DFT (r2SCAN) run on SrO₂ (space group I4/mmm, tetragonal) finished: density = 4.76 g/cm³, energy above competing phases = 9 meV/atom, cohesive energy = 4.58 eV/atom [observed: density 4.78 g/cm³]
DFT (r2SCAN) run on BeCoAlO4 (space group P4122) finished: volume = 8 Å³ per atom
r2SCAN+U run on Ag₂V₂O₇ (space group C2/c, monoclinic) finished: largest atomic moment = 0.35 μB, magnetisation = 0.00 T, lead of parallel spins over the best other order = -27 meV per magnetic atom
DFT (r2SCAN) run on Sc₂Ni₂In (space group Immm, orthorhombic) finished: volume = 17 Å³ per atom
DFT (r2SCAN) run on Na₃Ga₂(PO₄)₂F₃ (space group Cmcm, orthorhombic) finished: density = 3.58 g/cm³, energy above competing phases = -13 meV/atom, cohesive energy = 4.84 eV/atom
DFT (r2SCAN) run on BaMo₆O₁₂ (10-11) surface (space group R-3, rhombohedral) (remark: may be polar) finished: surface energy = 0.9 J/m²
r2SCAN+U+rVV10 run on B-V₂O₅ finished: bulk modulus = 143 GPa [observed: V2O5 (Pmmn): bulk modulus 50 GPa]
DFT (r2SCAN) run on LiAl5O2N4 (space group Pmc21) finished: shear modulus = 99 GPa, Young's modulus = 246 GPa
HSEsol run on CaSn₂Ru(SO₄)₆ (space group R3, rhombohedral) finished: computed least direct gap = 1.68 eV, computed band gap with spin-orbit coupling = 1.57 eV, density = 3.39 g/cm³, energy above competing phases = 10 meV/atom
hybrid DFT (HSE06) run on Li4(BH4)(NH2)3 (space group I213) finished: computed least direct gap = 5.30 eV
DFT (r2SCAN) run on TlCd2O2(BO3) (space group P2/m) finished: Young's modulus = 100 GPa
DFT (r2SCAN) run on Ta₃₆TlSi₁₇C₁₈ (space group P-6m2, hexagonal) finished: formation energy = -0.5 eV per atom
DFT (r2SCAN) run on Ba₃PtO₄ (space group Cmm2, orthorhombic) finished: density = 7.43 g/cm³, energy above competing phases = 42 meV/atom, cohesive energy = 5.19 eV/atom
r2SCAN+rVV10 run on In₂AlO₄F (space group Pnma, orthorhombic) finished: volume = 11 Å³ per atom
DFT (r2SCAN) run on Nd₃Ni₃Sb₄ (space group I-43d, cubic) finished: formation energy = -0.9 eV per atom
derived from a search for surface states (r2SCAN) run on chalcopyrite GaAlN₂ (remark: may differ on a face or cut of like energy) finished: share of the crystal's semilocal gap that the face keeps = 80 %
hybrid DFT (HSE06) run on Be₄TeSe₃ (space group I-42m, tetragonal) finished: computed least direct gap = 3.09 eV, computed band gap with spin-orbit coupling = 2.88 eV
DFT (r2SCAN) run on Mo₂GeCAs (space group P3m1, trigonal) finished: formation energy = 0.0 eV per atom
DFT (r2SCAN) run on Sc2BAs3O12 (space group P63/m) finished: net magnetic moment = 0.0 μB per atom
RPBE run on MnPd₄I (001) surface (space group I4/mmm, tetragonal), slab: large finished: adsorption energy of H by RPBE = -0.08 eV
DFT (r2SCAN) run on AgV₂F₇ (space group P-1, triclinic) finished: formation energy = -2.9 eV per atom
rev-vdW-DF2 run on La₆(NH₂)₂As₅ (001) surface (space group C2/m, monoclinic) finished: surface energy = 0.1 J/m²
r2SCAN+rVV10 run on LiHg₂₂Cd₈CmS₃₂ (space group P-42m, tetragonal) finished: formation energy = -0.4 eV per atom
DFT (r2SCAN) run on ZnTiNb2O8 (space group P-4m2) finished: net magnetic moment = 0.0 μB per atom